Simulation summary

In<sub>2</sub>Al<sub>2</sub>Ga<sub>2</sub>Te<sub>5</sub>Se (space group #8) | PET-OMAD-S+D3(BJ) (machine-learned potential) | B<sub>0</sub>: 31 GPa
MoFeRhNi (space group I-4m2) | DFT (PBEsol) | B<sub>0</sub>: 256 GPa
In4AsNSb2 (space group Pm) | DFT (PBEsol) | B<sub>0</sub>: 55 GPa
Cs<sub>2</sub>K<sub>2</sub>ZnBi<sub>2</sub> (space group #166) | DFT (PBEsol) | B<sub>0</sub>: 11 GPa
Cd<sub>4</sub>HgSeTe<sub>4</sub> (space group #8) | MACE-MPA-0 (machine-learned potential) | B<sub>0</sub>: 35 GPa
Nb<sub>4</sub>Mo<sub>2</sub>Si<sub>3</sub>Ge (space group #38) | DFT (PBEsol) | B<sub>0</sub>: 214 GPa
Ti<sub>2</sub>PdN (space group #166) | MACE-MPA-0 (machine-learned potential) | B<sub>0</sub>: 152 GPa
YAgSn<sub>2</sub>S<sub>4</sub> (space group #10) | BEEF-vdW | B<sub>0</sub>: 57 GPa
Al<sub>9</sub>NiPt<sub>5</sub> (space group #146) | DFT (PBEsol) | B<sub>0</sub>: 161 GPa
YScCS (space group #160) | DFT (PBEsol) | B<sub>0</sub>: 120 GPa
Hf<sub>4</sub>GaSi (space group #97) | DFT (PBEsol) | B<sub>0</sub>: 137 GPa
TlPtAsO6 (space group P312) | SevenNet-l3i5 (machine-learned potential) | B<sub>0</sub>: 120 GPa
ZrRu<sub>2</sub>SiGe (space group #107) | DFT (PBEsol) | B<sub>0</sub>: 192 GPa
BeZn<sub>2</sub>CdSeTe<sub>3</sub> (space group #8) | DFT (r2SCAN) | B<sub>0</sub>: 51 GPa
Sr<sub>2</sub>Sb<sub>2</sub>Te (space group #139) | SevenNet-0 (machine-learned potential) | B<sub>0</sub>: 32 GPa
ScGe<sub>2</sub> (space group #11) | DFT (r2SCAN) | B<sub>0</sub>: 84 GPa
Al<sub>2</sub>SiSe (space group #122) | WC | B<sub>0</sub>: 62 GPa
Al<sub>2</sub>GeO<sub>5</sub> (space group #63) | DFT (PBEsol) | B<sub>0</sub>: 204 GPa
Sr<sub>2</sub>Y<sub>2</sub>Au<sub>2</sub>Se<sub>3</sub>S<sub>3</sub> (space group #6) | PET-OMAD-S (machine-learned potential) | B<sub>0</sub>: 50 GPa
Hg<sub>4</sub>Mg<sub>8</sub>Te<sub>7</sub>SSe<sub>4</sub> (space group #156) | MACE-MPA-0 (machine-learned potential) | B<sub>0</sub>: 36 GPa
Cd<sub>2</sub>STe (space group #122) | DFT (r2SCAN) | B<sub>0</sub>: 49 GPa
PdNi<sub>2</sub>Si<sub>4</sub> (space group #166) | DFT (PBEsol) | B<sub>0</sub>: 172 GPa
SrCa2In2As4 (space group C2/m) | PET-OMat-S (machine-learned potential) | B<sub>0</sub>: 34 GPa
LaNiCu<sub>2</sub> (space group #194) | optPBE-vdW | B<sub>0</sub>: 82 GPa
LiAuC<sub>2</sub> (space group #187) | DFT (PBEsol) | B<sub>0</sub>: 56 GPa
Sr3Rh4Zn2 (space group C2/m) | PET-OMAD-S (machine-learned potential) | B<sub>0</sub>: 76 GPa
Rb<sub>2</sub>NbI<sub>6</sub> (space group #225) | PET-OMAD-S (machine-learned potential) | B<sub>0</sub>: 13 GPa
RbAlF<sub>2</sub>Cl<sub>2</sub> (space group #123) | PET-MAD-S 1.6 (machine-learned potential) | B<sub>0</sub>: 56 GPa
Mg<sub>5</sub>Cu<sub>4</sub>Zn (space group #123) | DFT (PBEsol) | B<sub>0</sub>: 72 GPa
La6In2Al (space group P-62m) | PET-MAD-S 1.6 (machine-learned potential) | B<sub>0</sub>: 43 GPa
V<sub>3</sub>Cr<sub>5</sub> (space group #123) | PET-OMat-S (machine-learned potential) | B<sub>0</sub>: 215 GPa
ZrVSe4 (space group P2/m) | r2SCAN+D3(BJ) | B<sub>0</sub>: 36 GPa